Calculated properties

formula & space group & method & enthalpy of formation [eV/atom] \\
\hline
HfSc$_{3}$C$_{2}$ & No. 164 & LDA & -0.56 \\